r²SCAN ΔSCF on HSE06 geometries run on amorphous ZrO2 on amorphous SiO2, Zr atom (bonded to 7 O at 2.00 to 2.57 Å; 4.2 Å from the defect's centre; 2.9 Å into the amorphous ZrO2 from the interface) at interstitial H (charge -1; 3.1 Å into the amorphous ZrO2 from the interface) in a stack (remark: atoms' shifts narrowly missed their lab check; one small model of the interface) finished: Zr 3d chemical shift relative to the same atom in the absence of the defect = -0.05 eV
r²SCAN ΔSCF on HSE06 geometries run on amorphous Hf0.5Zr0.5O2 on amorphous SiO2, Zr atom (bonded to 5 O at 1.88 to 2.31 Å; 4.2 Å from the defect's centre; 2.0 Å into the amorphous Hf0.5Zr0.5O2 from the interface) at an O vacancy (charge +2; 5.6 Å into the amorphous Hf0.5Zr0.5O2 from the interface) in a stack (remark: atoms' shifts narrowly missed their lab check; one small model of the interface; includes a wider rearrangement of the stack) finished: Zr 3d chemical shift relative to the same atom in the absence of the defect = 0.18 eV